Computed values

With HSE06 hybrid DFT, we obtain for interstitial chlorine in amorphous In₂O₃ (at a site where it rests at charge -1 as a chloride ion, with Cl bonded to In at 2.67 Å, In at 2.84 Å, In at 2.87 Å, In at 2.88 Å, Fermi level at the conduction band minimum, against ½Cl2) (remark: a learned potential made the glass; not checked against measurements; one site in one model) an energy of formation for charge state -1 of -0.33 eV.

With transition-state theory on rev-vdW-DF2//r2SCAN+rVV10, we obtain for the reaction Hf(OtBu)4 → C16H35HfO4* + H* (by C-H scission; Hf(OtBu)4 = tetrakis(tert-butoxo)hafnium) at a full inhibitor layer of trimethoxy(propyl)silane (bound by Si(nPr)(OMe)3 → SiC6H15O3* + ½ H2; 1.9 per nm²), less one molecule per cell, on bare Ru(0001) slab (supercell area 1.57 nm², p_gas = 10 Pa) (remark: not checked against measurements; with estimated vibrations) an Arrhenius activation energy of the reaction from the adsorbed state at 250 °C of 0.49 eV, a log10[k(250 °C)/s⁻¹] for the adsorbed precursor state reacting of 6.6, a log10 of the back-reaction rate constant in s⁻¹ at 250 °C of 4.4 and a log10 of the reaction probability at 250 °C of -5.6.

With r2SCAN+rVV10, we obtain for Mg+Hf co-substituted rocksalt GaN (cation-site fractions: 12.5% Mg, 12.5% Hf) (fully relaxed, single Ga₃₆Mg₆Hf₆N₄₈ SQS) an average effective coordination number of Ga of 5.9, a mean bond distance of Ga to its bonded neighbours of 2.118 angstrom, an average effective coordination number of Hf of 5.9, a mean bond distance of Hf to its bonded neighbours of 2.170 angstrom, an average effective coordination number of Mg of 5.9 and a mean bond distance of Mg to its bonded neighbours of 2.192 angstrom.

Calculations on single Nb adatom on a free-standing pristine 1T-SnS₂ monolayer with r2SCAN+rVV10 (remark: not checked against measurements; may not be converged; a trap on the path costs more to leave; assumes that the spin changes freely) yield an activation energy for penetration of the sheet from the site where it lands of 1.82 eV.

Calculations on magnesium-doped ZrO₂ in the polar Pca2_1 phase, Mg on 3.12% of cation sites with compensating V_O on 1.56% of O sites (no applied stress, one quasirandom Zr₃₁MgO₆₃ supercell, single-domain homogeneous reversal by way of the T phase (P4_2/nmc)) with r2SCAN meta-GGA (remark: the same calculation in r2SCAN+rVV10 missed its lab check; real films switch at far lower fields) yield an Ec,int from the path's maximum slope, forward direction of 8.6 MV/cm and an intrinsic switching field from the maximum slope of the energy path, backward of 6.7 MV/cm.

Calculations on HfO2 in P21/c (baddeleyite structure, axes a < b < c, β = 100°, in biaxial tension in (100), equal strains in the plane, free along its normal) with r2SCAN meta-GGA yield a lowest Christoffel eigenvalue ρv² over all propagation directions (4.8% biaxial strain) of 36.4 GPa.

With HISS, we obtain for an Irᵢ center in α-quartz SiO₂ in No. 154 (total magnetization (μB): 2 for q = +1, 1 for q = 0, metastable minimum for q = +1) a ΔQ (+1/0) of 9.31 amu^½ Å and a largest shift in atomic position between the relaxed +1 and 0 charge states of 0.55 angstrom.

Calculations on the reaction InCH3(g) + NH2* → NH(InH(CH3))* (insertion in a surface bond) at a surface Ga atom on GaN(0001) with H background coverage around the reaction site (H coverage of 3/4 monolayer, adjacent Ga-H group, surface supercell of 1.05 nm²) with transition-state theory on HSE06-D3(BJ)//r2SCAN+rVV10 (remark: not checked against measurements; the surface rearranged as it relaxed) yield a log10 of the gas-surface reaction rate in s⁻¹ per free site at a reactant gas pressure of 1 Torr and 1100 °C of 1.5, a log10 k_ads→TS (k in s⁻¹) at 700 °C of -2.2, a log10 k_ads→TS (k in s⁻¹) at 900 °C of 0.5 and a log10 k_ads→TS (k in s⁻¹) at 1100 °C of 2.4.